Relaxed structures from a DFT study of an As vacancy near the interface of pseudomorphic In0.5Al0.5As on In0.5Ga0.5As(001)

They can include metastable forms and reference structures, such as a clean host or a free molecule. Learned potentials proposed many of the starting structures, and made any amorphous part.

A periodic cell (Al24As95Ga24In48, net moment 1 μB), relaxed in r2SCAN:
191
Lattice="11.8138 0 0 0 11.8138 0 0 0 35.1779" pbc="T T T"
As 4.296 1.495 0.714
As 10.206 1.494 0.71
As 1.593 4.463 0.708
As 7.498 4.466 0.714
As 4.3 7.4 0.711
As 10.203 7.4 0.714
As 1.589 10.38 0.716
As 7.498 10.369 0.708
In 5.902 0.029 2.182
In 11.809 0.044 2.198
Ga 2.947 2.99 2.178
Ga 8.859 2.986 2.173
In 5.904 5.942 2.192
In 11.81 5.936 2.184
Ga 2.948 8.895 2.17
Ga 8.85 8.891 2.178
As 7.494 1.518 3.64
As 1.586 7.431 3.64
As 4.303 10.37 3.647
As 10.209 10.368 3.648
As 1.578 1.544 3.665
As 4.3 4.468 3.654
As 10.213 4.463 3.65
As 7.49 7.43 3.661
Ga 2.943 0.046 5.098
Ga 8.854 0.045 5.103
In 5.909 2.999 5.113
Ga 2.946 5.968 5.109
Ga 8.863 5.951 5.114
In 5.889 8.905 5.136
In 11.802 8.894 5.121
In 0 3.032 5.156
As 4.3 1.525 6.567
As 10.215 1.516 6.577
As 7.495 4.484 6.577
As 1.56 4.572 6.619
As 4.29 7.429 6.608
As 10.217 7.421 6.598
As 1.586 10.386 6.57
As 7.504 10.381 6.583
In 5.917 0.061 8.03
Ga 8.863 3.008 8.031
Ga 2.958 3.065 7.985
In 11.772 11.81 8.042
In 5.909 5.957 8.06
Ga 2.893 8.896 8.061
Ga 8.87 8.903 8.063
In 0.009 6.068 8.18
As 1.546 1.59 9.421
As 7.495 1.539 9.496
As 4.29 4.492 9.51
As 10.229 4.465 9.513
As 7.501 7.429 9.522
As 4.331 10.336 9.508
As 10.238 10.338 9.552
As 1.541 7.611 9.706
Ga 3.24 0.364 10.624
Ga 8.869 0.045 10.932
In 5.928 3.035 10.963
In 11.784 2.986 11.023
Ga 2.94 5.982 10.983
Ga 8.894 5.958 10.976
In 5.92 8.867 11.046
In 0.104 9.266 11.367
As 10.283 1.391 12.446
As 4.359 1.489 12.44
As 7.55 4.445 12.441
As 1.6 4.456 12.432
As 10.282 7.425 12.424
As 7.553 10.345 12.433
As 4.295 7.398 12.474
In 0.142 11.356 13.518
Ga 2.899 2.911 13.878
Ga 8.896 2.893 13.879
In 5.891 5.871 13.911
In 11.802 5.903 13.921
Ga 8.879 8.807 13.912
Ga 2.827 8.872 13.909
In 5.922 11.742 13.91
As 1.543 1.252 15.151
As 7.509 1.445 15.34
As 4.301 4.35 15.343
As 10.231 4.367 15.346
As 10.28 10.288 15.308
As 1.605 7.314 15.413
As 7.501 7.337 15.361
As 4.316 10.27 15.354
In 0.019 2.789 16.707
In 5.909 2.899 16.827
Ga 2.947 5.808 16.833
Ga 8.866 5.848 16.81
In 5.913 8.805 16.838
In 11.807 8.802 16.837
Ga 2.95 11.766 16.757
Ga 8.899 11.767 16.767
As 1.576 4.296 18.239
As 4.297 1.409 18.26
As 10.23 1.413 18.264
As 7.501 4.39 18.283
As 4.305 7.312 18.28
As 10.215 7.314 18.29
As 1.605 10.303 18.267
As 7.535 10.3 18.26
Al 2.951 2.882 19.731
Al 8.868 2.904 19.72
In 0.008 5.814 19.722
Al 2.952 8.812 19.721
Al 8.866 8.812 19.734
In 5.913 11.757 19.73
In 5.908 5.862 19.765
In 0.009 11.76 19.751
As 1.6 1.435 21.219
As 7.507 1.441 21.194
As 4.297 4.367 21.203
As 10.21 4.368 21.208
As 1.597 7.33 21.183
As 7.509 7.356 21.214
As 4.308 10.279 21.199
As 10.214 10.282 21.21
In 0.002 2.912 22.692
In 5.909 2.91 22.681
Al 2.953 5.865 22.657
Al 8.864 5.868 22.662
In 0.006 8.806 22.675
In 5.907 8.824 22.691
Al 2.959 11.767 22.664
Al 8.86 11.776 22.659
As 4.303 1.431 24.142
As 10.205 1.431 24.144
As 1.6 4.41 24.144
As 7.506 4.407 24.139
As 4.298 7.338 24.14
As 10.209 7.339 24.143
As 1.601 10.305 24.137
As 7.507 10.319 24.144
Al 2.954 2.927 25.597
Al 8.86 2.927 25.599
In 0.001 5.881 25.625
In 5.907 5.879 25.62
Al 2.953 8.831 25.599
Al 8.861 8.835 25.598
In 0.002 11.781 25.616
In 5.908 11.789 25.625
As 1.597 1.467 27.075
As 7.506 1.47 27.081
As 4.299 4.4 27.079
As 10.206 4.4 27.08
As 1.599 7.376 27.082
As 7.505 7.376 27.077
As 4.299 10.306 27.079
As 10.207 10.307 27.079
Al 2.953 5.895 28.537
Al 8.859 5.896 28.535
Al 2.952 11.802 28.534
Al 8.86 11.802 28.536
In 0 2.94 28.558
In 5.906 2.942 28.56
In -0.001 8.848 28.56
In 5.906 8.848 28.559
As 4.297 1.462 30.015
As 10.204 1.462 30.017
As 1.597 4.436 30.016
As 7.504 4.437 30.016
As 4.297 7.369 30.018
As 10.204 7.369 30.016
As 1.598 10.344 30.016
As 7.504 10.344 30.016
In 5.904 0.003 31.495
In 11.812 0.003 31.495
Al 2.951 2.956 31.473
Al 8.858 2.957 31.474
In 5.905 5.91 31.495
In 11.812 5.911 31.497
Al 2.95 8.864 31.475
Al 8.858 8.863 31.473
As 1.596 1.497 32.952
As 7.501 1.498 32.955
As 4.297 4.431 32.954
As 10.203 4.432 32.955
As 1.593 7.407 32.957
As 7.503 7.403 32.953
As 4.296 10.34 32.955
As 10.204 10.338 32.954
Al 2.949 0.02 34.413
Al 8.857 0.017 34.411
In 5.903 2.972 34.435
In 11.811 2.97 34.43
Al 2.951 5.926 34.411
Al 8.856 5.925 34.413
In 5.903 8.877 34.43
In 11.809 8.882 34.438

A periodic cell (Al24As95Ga24In48, charge +3), relaxed in r2SCAN:
191
Lattice="11.8138 0 0 0 11.8138 0 0 0 35.1779" pbc="T T T"
As 4.309 1.489 0.685
As 10.216 1.487 0.682
As 1.601 4.449 0.679
As 7.507 4.449 0.683
As 4.31 7.394 0.683
As 10.214 7.394 0.684
As 1.598 10.362 0.681
As 7.508 10.354 0.68
In 0.003 0.021 2.135
In 5.916 0.019 2.128
Ga 2.957 2.978 2.125
Ga 8.864 2.971 2.125
In 0.001 5.92 2.128
In 5.912 5.925 2.133
Ga 2.955 8.884 2.117
Ga 8.858 8.876 2.127
As 1.594 1.511 3.607
As 7.506 1.499 3.605
As 10.218 4.45 3.608
As 4.315 4.452 3.61
As 1.595 7.412 3.593
As 7.504 7.402 3.613
As 4.317 10.357 3.599
As 10.215 10.356 3.604
Ga 2.968 0.037 5.026
Ga 8.865 0.026 5.043
Ga 2.959 5.951 5.029
In 5.9 8.877 5.047
In 11.801 8.868 5.039
In 5.919 2.981 5.051
In 11.81 2.981 5.057
Ga 8.861 5.922 5.053
As 4.317 1.506 6.528
As 10.217 1.5 6.537
As 1.59 4.496 6.513
As 7.504 4.453 6.543
As 4.316 7.403 6.543
As 10.218 7.403 6.543
As 1.597 10.363 6.491
As 7.496 10.359 6.522
In 0.021 0.012 7.936
Ga 2.978 3.042 7.92
Ga 2.943 8.909 7.927
In 5.924 0.037 7.968
Ga 8.863 2.976 7.982
In 5.914 5.929 7.993
In 11.812 5.935 8.001
Ga 8.83 8.867 7.962
As 1.567 1.578 9.386
As 10.196 10.403 9.434
As 7.503 1.5 9.472
As 10.219 4.447 9.475
As 4.317 4.455 9.473
As 1.651 7.43 9.496
As 7.495 7.405 9.484
As 4.321 10.328 9.469
Ga 3.26 0.369 10.581
In 11.515 8.598 10.691
Ga 8.825 0.01 10.934
In 0.008 3.002 10.944
In 5.916 2.978 10.929
Ga 8.83 5.891 10.928
Ga 2.95 5.882 10.955
In 5.936 8.888 10.969
As 4.328 1.476 12.443
As 10.194 1.51 12.371
As 1.596 4.439 12.427
As 7.49 4.432 12.425
As 4.331 7.37 12.409
As 7.521 10.346 12.427
As 10.184 7.33 12.486
Ga 2.953 2.98 13.879
Ga 8.833 2.963 13.906
In 0 5.852 13.927
In 5.919 5.876 13.935
Ga 8.818 8.844 13.901
In 5.936 11.789 13.902
In 11.518 0.248 14.183
Ga 3.258 8.485 14.264
As 1.65 1.451 15.353
As 7.497 1.47 15.37
As 4.319 4.389 15.379
As 10.214 4.391 15.38
As 7.499 7.372 15.381
As 10.193 10.243 15.414
As 4.323 10.331 15.383
As 1.555 7.298 15.463
In 0 2.923 16.874
In 5.915 2.93 16.882
Ga 2.973 5.82 16.908
Ga 8.861 5.882 16.853
In 0.013 8.844 16.945
In 5.924 8.822 16.905
Ga 2.944 11.77 16.901
Ga 8.833 11.801 16.869
As 4.316 1.438 18.312
As 10.217 1.436 18.309
As 1.587 4.387 18.338
As 7.502 4.427 18.312
As 4.312 7.337 18.322
As 10.212 7.337 18.322
As 7.496 10.334 18.329
As 1.596 10.335 18.355
Al 2.958 2.912 19.793
Al 8.86 2.937 19.771
In 5.915 5.881 19.831
In 11.808 5.878 19.831
Al 2.963 8.828 19.793
Al 8.861 8.835 19.783
In 5.901 11.797 19.836
In 11.8 11.805 19.844
As 7.512 1.482 21.239
As 4.303 4.389 21.242
As 10.206 4.386 21.247
As 1.601 7.376 21.243
As 7.51 7.384 21.247
As 10.204 10.297 21.247
As 1.601 1.473 21.257
As 4.305 10.294 21.251
In 5.91 2.938 22.746
Al 2.956 5.886 22.704
Al 8.861 5.89 22.705
In 0 8.841 22.746
Al 2.954 11.792 22.711
Al 8.858 11.8 22.704
In 0 2.94 22.753
In 5.912 8.843 22.753
As 4.303 1.446 24.169
As 10.207 1.446 24.171
As 1.604 4.435 24.173
As 7.51 4.435 24.17
As 4.302 7.351 24.169
As 10.209 7.353 24.17
As 1.601 10.336 24.171
As 7.511 10.344 24.172
Al 2.956 2.943 25.625
Al 8.861 2.944 25.626
Al 2.955 8.848 25.626
Al 8.862 8.852 25.625
In 0.002 5.899 25.663
In 5.908 5.897 25.662
In 0.001 11.803 25.661
In 5.908 11.805 25.663
As 1.603 1.485 27.093
As 7.51 1.486 27.094
As 4.303 4.409 27.094
As 10.209 4.41 27.094
As 1.604 7.392 27.095
As 7.51 7.393 27.093
As 4.302 10.316 27.093
As 10.209 10.316 27.095
Al 2.956 5.904 28.545
Al 8.862 5.905 28.544
Al 2.955 11.811 28.544
Al 8.862 11.812 28.545
In 0.002 2.951 28.573
In 5.909 2.951 28.574
In 0.002 8.858 28.574
In 5.909 8.858 28.573
As 4.302 1.466 30.016
As 10.21 1.467 30.017
As 1.604 4.443 30.017
As 7.512 4.443 30.016
As 4.303 7.374 30.017
As 10.209 7.373 30.017
As 1.605 10.35 30.016
As 7.511 10.35 30.017
In 0.003 0.005 31.483
In 5.909 0.005 31.484
Al 2.956 2.959 31.464
Al 8.863 2.958 31.465
In 0.003 5.912 31.484
In 5.91 5.912 31.483
Al 2.955 8.866 31.465
Al 8.862 8.865 31.464
As 1.604 1.492 32.938
As 7.51 1.492 32.94
As 4.304 4.432 32.94
As 10.211 4.431 32.94
As 1.603 7.4 32.941
As 7.511 7.398 32.939
As 4.304 10.339 32.941
As 10.211 10.338 32.939
Al 2.957 0.015 34.385
Al 8.864 0.011 34.384
In 0.003 2.964 34.394
In 5.91 2.966 34.396
Al 2.957 5.92 34.384
Al 8.863 5.918 34.385
In 0.001 8.872 34.397
In 5.909 8.871 34.394

A periodic cell (Al24As95Ga24In48, charge +2, net moment 1 μB), relaxed in r2SCAN:
191
Lattice="11.8138 0 0 0 11.8138 0 0 0 35.1779" pbc="T T T"
As 4.296 1.505 0.708
As 10.206 1.504 0.704
As 1.591 4.465 0.704
As 7.497 4.467 0.712
As 4.3 7.411 0.705
As 10.202 7.411 0.707
As 1.589 10.382 0.714
As 7.497 10.37 0.704
In 5.906 0.035 2.173
In 11.812 0.05 2.189
Ga 2.947 2.993 2.176
Ga 8.861 2.99 2.174
In 5.906 5.949 2.183
In 11.811 5.942 2.174
Ga 2.952 8.9 2.17
Ga 8.851 8.895 2.176
As 7.494 1.52 3.636
As 4.298 4.479 3.645
As 10.213 4.475 3.644
As 1.584 7.436 3.632
As 4.309 10.379 3.642
As 10.208 10.38 3.639
As 1.578 1.546 3.66
As 7.49 7.435 3.656
Ga 8.857 0.05 5.102
Ga 2.946 0.051 5.093
In 0.002 3.038 5.146
In 5.911 3.007 5.1
Ga 2.946 5.974 5.101
Ga 8.863 5.957 5.111
In 5.901 8.915 5.133
In 11.805 8.903 5.109
As 4.302 1.536 6.557
As 10.216 1.526 6.57
As 7.494 4.489 6.57
As 1.562 4.578 6.609
As 4.29 7.441 6.594
As 10.22 7.435 6.59
As 1.588 10.388 6.562
As 7.517 10.383 6.59
In 11.777 0.005 8.026
In 5.917 0.068 8.014
Ga 8.862 3.013 8.023
Ga 2.959 3.071 7.974
In 5.907 5.966 8.04
Ga 2.894 8.897 8.05
Ga 8.887 8.906 8.074
In 0.008 6.071 8.162
As 1.545 1.599 9.406
As 7.494 1.54 9.484
As 4.293 4.5 9.498
As 10.225 4.478 9.501
As 7.496 7.433 9.513
As 4.322 10.351 9.495
As 10.265 10.35 9.564
As 1.538 7.613 9.697
Ga 3.227 0.374 10.615
Ga 8.873 0.058 10.92
In 5.927 3.038 10.947
In 11.777 2.989 10.996
Ga 2.899 5.953 10.959
Ga 8.89 5.967 10.963
In 5.944 8.919 11.014
In 0.124 9.267 11.37
As 10.268 1.414 12.433
As 4.353 1.5 12.428
As 1.597 4.438 12.427
As 7.557 4.439 12.424
As 4.341 7.364 12.416
As 10.275 7.442 12.409
As 7.574 10.35 12.428
In 0.109 11.41 13.513
Ga 2.902 2.907 13.887
Ga 8.888 2.899 13.885
In 5.925 5.838 13.92
In 11.772 5.878 13.872
Ga 8.882 8.806 13.92
In 5.943 11.767 13.866
Ga 3.194 8.509 14.208
As 1.532 1.26 15.152
As 7.498 1.452 15.343
As 4.298 4.355 15.344
As 10.224 4.374 15.347
As 10.267 10.31 15.298
As 1.541 7.274 15.441
As 7.5 7.341 15.361
As 4.328 10.309 15.351
In 0.007 2.795 16.713
In 5.904 2.904 16.838
Ga 8.861 5.851 16.817
Ga 2.902 11.773 16.782
Ga 8.887 11.774 16.772
Ga 2.957 5.789 16.864
In 5.923 8.796 16.862
In 11.781 8.852 16.857
As 1.563 4.297 18.242
As 4.29 1.403 18.252
As 10.223 1.414 18.262
As 7.5 4.392 18.283
As 4.303 7.311 18.286
As 10.215 7.318 18.283
As 1.598 10.304 18.287
As 7.525 10.313 18.263
Al 2.948 2.88 19.733
Al 8.865 2.905 19.726
In 0.002 5.822 19.735
Al 2.951 8.807 19.739
Al 8.86 8.811 19.735
In 5.902 11.763 19.746
In 5.91 5.857 19.778
In 11.81 11.77 19.768
As 1.597 1.439 21.22
As 7.503 1.443 21.195
As 4.294 4.363 21.2
As 10.208 4.368 21.206
As 1.593 7.33 21.188
As 7.507 7.357 21.214
As 4.305 10.278 21.204
As 10.206 10.28 21.207
In -0.001 2.914 22.7
In 5.907 2.91 22.689
Al 2.951 5.861 22.662
Al 8.862 5.867 22.666
In 0 8.807 22.683
In 5.907 8.823 22.7
Al 2.955 11.767 22.67
Al 8.855 11.774 22.663
As 4.301 1.43 24.141
As 10.203 1.43 24.141
As 1.599 4.409 24.144
As 7.504 4.407 24.138
As 4.296 7.335 24.138
As 10.207 7.337 24.142
As 1.597 10.304 24.136
As 7.506 10.318 24.145
Al 2.954 2.924 25.601
Al 8.858 2.925 25.6
In 0.001 5.88 25.628
In 5.907 5.878 25.623
Al 2.952 8.828 25.601
Al 8.861 8.833 25.602
In 0 11.781 25.62
In 5.907 11.787 25.628
As 1.596 1.464 27.074
As 7.504 1.468 27.079
As 4.298 4.4 27.077
As 10.204 4.4 27.076
As 1.597 7.373 27.08
As 7.503 7.374 27.076
As 4.297 10.305 27.076
As 10.206 10.307 27.077
Al 2.953 5.893 28.538
Al 8.859 5.894 28.536
Al 2.952 11.799 28.535
Al 8.86 11.801 28.537
In 0.001 2.94 28.557
In 5.908 2.941 28.559
In 0.001 8.848 28.559
In 5.907 8.847 28.558
As 4.296 1.464 30.011
As 10.204 1.465 30.013
As 1.595 4.435 30.015
As 7.503 4.435 30.014
As 4.296 7.372 30.014
As 10.204 7.371 30.013
As 1.597 10.342 30.014
As 7.503 10.342 30.014
In 0 0.003 31.49
In 5.907 0.005 31.49
Al 2.953 2.956 31.474
Al 8.859 2.956 31.475
In 0 5.912 31.492
In 5.907 5.91 31.49
Al 2.951 8.864 31.476
Al 8.859 8.863 31.474
As 1.594 1.496 32.949
As 4.297 4.437 32.949
As 10.203 4.438 32.95
As 7.501 7.402 32.95
As 4.295 10.346 32.95
As 10.204 10.345 32.949
As 7.5 1.497 32.952
As 1.593 7.406 32.955
Al 2.951 0.023 34.412
Al 8.859 0.019 34.411
In 0 2.974 34.422
In 5.906 2.976 34.427
Al 2.952 5.927 34.411
Al 8.857 5.927 34.413
In -0.001 8.886 34.431
In 5.906 8.881 34.421

A periodic cell (Al24As95Ga24In48, charge -4, net moment 1 μB), relaxed in r2SCAN:
191
Lattice="11.8138 0 0 0 11.8138 0 0 0 35.1779" pbc="T T T"
As 4.279 1.494 0.709
As 10.188 1.492 0.71
As 1.574 4.477 0.712
As 7.478 4.479 0.708
As 4.279 7.401 0.711
As 10.185 7.4 0.708
As 1.565 10.395 0.706
As 7.48 10.382 0.711
In 5.883 0.04 2.205
In 11.79 0.046 2.22
Ga 2.933 2.998 2.193
Ga 8.839 2.998 2.183
In 5.885 5.948 2.212
In 11.793 5.952 2.205
Ga 2.924 8.913 2.177
Ga 8.838 8.902 2.192
As 1.557 7.461 3.65
As 1.562 1.545 3.671
As 7.469 1.539 3.65
As 4.278 4.477 3.668
As 10.188 4.473 3.654
As 7.465 7.447 3.666
As 4.269 10.384 3.653
As 10.186 10.375 3.667
Ga 2.919 0.058 5.144
Ga 8.822 0.061 5.132
Ga 2.92 5.992 5.128
Ga 8.837 5.967 5.132
In 5.877 3.004 5.155
In 11.788 3.031 5.169
In 5.859 8.922 5.154
In 11.785 8.921 5.173
As 4.27 1.536 6.605
As 10.195 1.52 6.588
As 7.469 4.503 6.59
As 1.541 4.569 6.598
As 4.264 7.449 6.619
As 10.18 7.434 6.612
As 1.567 10.404 6.617
As 7.43 10.426 6.59
Ga 2.897 3.065 8.039
In 5.83 0.051 8.133
In 11.783 0.063 8.118
Ga 8.838 3.015 8.054
In 5.876 5.976 8.091
Ga 2.912 8.928 8.135
Ga 8.802 8.942 8.053
In 11.796 6.034 8.17
As 1.562 1.618 9.492
As 7.474 1.552 9.51
As 4.263 4.51 9.532
As 10.189 4.474 9.532
As 7.455 7.466 9.539
As 10.149 10.383 9.508
As 4.21 10.43 9.617
As 1.506 7.563 9.665
Ga 8.885 0.115 11.008
In 5.908 3.045 10.985
Ga 2.898 5.989 11.026
Ga 8.831 5.954 10.994
In 5.841 8.926 11.043
Ga 2.783 0.141 11.101
In 11.704 2.932 11.058
In 11.747 9.156 11.23
As 4.38 1.529 12.419
As 1.591 4.413 12.444
As 10.208 7.384 12.432
As 7.535 10.352 12.437
As 7.507 4.467 12.452
As 4.231 7.465 12.525
As 10.374 1.282 12.578
In 1.292 10.834 13.01
Ga 8.93 2.869 13.794
Ga 2.95 2.878 13.91
In 0.013 5.917 13.896
In 5.879 5.933 13.905
Ga 8.946 8.9 13.942
In 5.92 11.803 13.893
Ga 2.843 8.956 14.069
As 1.548 1.165 15.064
As 10.465 10.466 15.108
As 7.555 1.449 15.34
As 10.253 4.355 15.32
As 4.323 4.381 15.358
As 7.55 7.357 15.355
As 4.436 10.283 15.444
As 1.608 7.307 15.457
In 0.063 2.736 16.614
In 11.755 8.883 16.732
Ga 8.991 11.707 16.669
Ga 2.976 11.802 16.722
In 5.943 2.901 16.789
Ga 2.954 5.803 16.839
Ga 8.903 5.843 16.775
In 6.003 8.8 16.876
As 10.247 1.414 18.231
As 1.584 4.263 18.226
As 1.623 10.294 18.235
As 4.328 1.428 18.266
As 7.53 4.388 18.276
As 4.325 7.322 18.288
As 10.241 7.339 18.264
As 7.612 10.311 18.279
Al 2.97 2.881 19.72
Al 8.899 2.895 19.687
In 0.026 5.816 19.663
In 5.928 5.857 19.735
Al 2.959 8.821 19.697
Al 8.902 8.807 19.73
In 0.03 11.761 19.691
In 5.945 11.756 19.689
As 1.613 1.422 21.211
As 7.533 1.435 21.186
As 4.311 4.374 21.204
As 10.226 4.38 21.19
As 1.61 7.32 21.17
As 7.527 7.346 21.213
As 4.321 10.291 21.187
As 10.246 10.292 21.209
Al 2.962 5.866 22.642
Al 8.877 5.861 22.649
In 0.025 8.802 22.648
Al 2.971 11.765 22.65
Al 8.878 11.773 22.644
In 0.013 2.912 22.653
In 5.926 2.904 22.65
In 5.915 8.824 22.657
As 4.313 1.435 24.135
As 10.216 1.438 24.136
As 1.605 4.404 24.134
As 7.514 4.4 24.134
As 4.305 7.344 24.134
As 10.219 7.341 24.136
As 1.613 10.298 24.134
As 7.514 10.313 24.134
Al 2.958 2.924 25.583
Al 8.864 2.923 25.589
In 0.004 5.876 25.607
In 5.91 5.876 25.6
Al 2.959 8.828 25.592
Al 8.864 8.831 25.583
In 0.007 11.778 25.597
In 5.912 11.783 25.607
As 1.599 1.462 27.067
As 7.505 1.465 27.074
As 4.296 4.401 27.069
As 10.203 4.4 27.073
As 1.598 7.37 27.075
As 7.504 7.371 27.069
As 4.298 10.307 27.074
As 10.204 10.307 27.069
In 5.903 2.942 28.55
In 11.812 2.938 28.548
Al 2.95 5.892 28.529
Al 8.856 5.894 28.528
Al 2.95 11.801 28.528
Al 8.858 11.8 28.527
In 5.905 8.846 28.551
In 11.81 8.848 28.55
As 4.291 1.462 30.009
As 10.199 1.461 30.008
As 1.589 4.439 30.01
As 7.496 4.439 30.01
As 4.291 7.368 30.009
As 10.197 7.368 30.01
As 1.589 10.346 30.01
As 7.497 10.346 30.01
In 5.897 0.005 31.501
In 11.804 0.005 31.501
Al 2.943 2.959 31.467
Al 8.851 2.957 31.467
In 5.897 5.912 31.501
In 11.804 5.912 31.502
Al 2.943 8.865 31.468
Al 8.85 8.865 31.468
As 1.585 1.508 32.948
As 4.282 4.431 32.948
As 10.189 4.429 32.948
As 7.492 7.413 32.95
As 4.282 10.337 32.948
As 10.187 10.338 32.947
As 7.493 1.506 32.951
As 1.585 7.414 32.952
Al 2.936 0.025 34.41
Al 8.843 0.021 34.415
In 5.888 2.975 34.446
In 11.797 2.976 34.447
Al 2.936 5.929 34.414
Al 8.844 5.929 34.412
In 5.889 8.882 34.447
In 11.793 8.884 34.447

A periodic cell (Al24As95Ga24In48, charge -4, net moment 1 μB), relaxed in r2SCAN:
191
Lattice="11.8138 0 0 0 11.8138 0 0 0 35.1779" pbc="T T T"
As 4.309 1.491 0.716
As 10.222 1.494 0.712
As 1.609 4.473 0.718
As 7.514 4.48 0.718
As 4.317 7.399 0.714
As 10.221 7.396 0.712
As 1.611 10.396 0.719
As 7.517 10.379 0.718
In 5.92 0.039 2.217
In 0.029 0.066 2.22
Ga 2.967 2.993 2.204
Ga 8.887 3.006 2.194
In 0.019 5.951 2.22
In 5.932 5.959 2.221
Ga 2.977 8.911 2.19
Ga 8.886 8.902 2.199
As 7.522 1.536 3.645
As 10.259 10.371 3.649
As 1.598 1.56 3.697
As 4.323 4.473 3.659
As 10.24 4.472 3.676
As 7.527 7.443 3.676
As 1.612 7.455 3.65
As 4.327 10.372 3.673
Ga 8.901 0.062 5.109
In 5.933 3.008 5.145
Ga 2.971 5.978 5.13
Ga 2.957 0.044 5.151
In 0.03 3.058 5.224
Ga 8.913 5.983 5.163
In 0.04 8.922 5.178
In 5.942 8.924 5.18
As 4.319 1.536 6.579
As 10.245 1.512 6.599
As 7.528 4.5 6.586
As 4.336 7.419 6.6
As 10.257 7.461 6.641
As 1.617 10.4 6.638
As 7.58 10.404 6.575
As 1.583 4.621 6.658
In 5.968 0.065 8.017
Ga 2.94 3.043 8.023
Ga 8.901 3.029 8.06
In 5.946 5.963 8.1
Ga 2.991 8.886 8.116
Ga 8.968 9.008 8.149
In 11.744 11.796 8.157
In 0.067 6.154 8.273
As 1.615 1.542 9.434
As 7.525 1.542 9.492
As 4.321 4.461 9.504
As 10.257 4.505 9.533
As 7.573 7.433 9.513
As 4.419 10.38 9.452
As 10.409 10.214 9.743
As 1.599 7.711 9.807
Ga 2.825 11.696 10.877
Ga 8.912 11.799 10.883
In 5.88 2.942 10.992
In 0.022 2.962 10.963
Ga 2.978 5.978 10.954
In 5.937 8.867 10.975
Ga 8.963 6.018 11.06
In 1.243 9.779 11.897
As 10.432 7.615 12.257
As 4.245 1.397 12.351
As 10.187 1.493 12.4
As 7.538 4.423 12.392
As 1.6 4.463 12.422
As 4.433 7.29 12.447
As 7.529 10.355 12.424
In 11.685 11.517 13.595
Ga 2.827 8.695 13.718
Ga 2.904 2.872 13.823
In 11.724 5.959 13.803
Ga 8.913 8.777 13.804
In 5.842 11.76 13.847
Ga 8.836 2.928 13.852
In 5.946 5.797 13.911
As 1.488 1.29 15.162
As 4.219 10.218 15.244
As 7.464 1.424 15.321
As 4.271 4.336 15.333
As 10.208 4.392 15.314
As 7.504 7.345 15.333
As 1.587 7.266 15.368
As 10.154 10.284 15.362
In 11.795 2.818 16.681
In 5.843 8.806 16.736
Ga 2.899 11.735 16.681
In 5.874 2.881 16.791
Ga 2.898 5.792 16.802
Ga 8.845 5.856 16.773
In 11.797 8.797 16.75
Ga 8.802 11.745 16.787
As 4.247 1.385 18.231
As 10.178 1.421 18.249
As 1.57 10.284 18.245
As 1.54 4.291 18.253
As 7.474 4.378 18.264
As 4.271 7.31 18.254
As 10.196 7.328 18.266
As 7.437 10.264 18.268
Al 2.914 2.858 19.704
Al 8.831 2.898 19.703
In 11.784 5.819 19.693
In 5.875 5.856 19.716
Al 2.918 8.799 19.692
Al 8.82 8.799 19.702
In 5.846 11.745 19.71
In 11.78 11.755 19.697
As 1.562 1.409 21.208
As 7.466 1.422 21.181
As 4.264 4.358 21.181
As 10.175 4.368 21.201
As 1.566 7.318 21.177
As 7.477 7.333 21.205
As 4.254 10.268 21.206
As 10.173 10.278 21.186
In 5.877 2.904 22.65
Al 2.924 5.85 22.636
In 11.784 8.804 22.64
Al 8.826 11.765 22.637
In 11.785 2.903 22.66
Al 8.832 5.858 22.652
In 5.876 8.813 22.661
Al 2.917 11.755 22.659
As 4.272 1.426 24.134
As 10.175 1.422 24.129
As 1.572 4.393 24.135
As 7.476 4.39 24.132
As 4.269 7.326 24.128
As 10.182 7.335 24.134
As 1.563 10.287 24.135
As 7.479 10.303 24.135
Al 2.931 2.918 25.589
Al 8.836 2.916 25.585
In 5.884 5.874 25.604
In 11.792 5.875 25.607
Al 2.929 8.818 25.586
Al 8.838 8.827 25.588
In 5.884 11.783 25.608
In 11.788 11.779 25.603
As 1.577 1.455 27.07
As 7.486 1.458 27.075
As 4.278 4.393 27.073
As 10.184 4.39 27.067
As 1.579 7.363 27.077
As 7.485 7.364 27.071
As 4.276 10.295 27.067
As 10.184 10.3 27.074
Al 2.941 5.891 28.534
Al 8.848 5.89 28.527
Al 2.94 11.795 28.527
Al 8.848 11.799 28.533
In 5.894 2.942 28.555
In 11.803 2.942 28.552
In 5.896 8.85 28.552
In 11.802 8.849 28.555
As 4.289 1.454 30.007
As 10.197 1.458 30.012
As 1.588 4.434 30.014
As 7.497 4.434 30.015
As 4.29 7.364 30.012
As 10.197 7.361 30.008
As 1.59 10.34 30.015
As 7.495 10.341 30.013
In 5.908 0.011 31.503
In 11.813 0.008 31.506
Al 2.954 2.958 31.469
Al 8.859 2.957 31.477
In 0.002 5.92 31.506
In 5.906 5.915 31.506
Al 2.953 8.864 31.478
Al 8.861 8.865 31.469
As 1.603 1.505 32.951
As 7.507 1.502 32.96
As 4.3 4.426 32.951
As 10.207 4.43 32.95
As 1.602 7.411 32.963
As 7.51 7.411 32.952
As 4.302 10.337 32.951
As 10.207 10.333 32.951
Al 2.962 0.026 34.416
Al 8.872 0.023 34.421
Al 2.966 5.929 34.422
Al 8.868 5.931 34.417
In 0.01 2.981 34.451
In 5.915 2.983 34.458
In 0.011 8.896 34.46
In 5.918 8.886 34.452
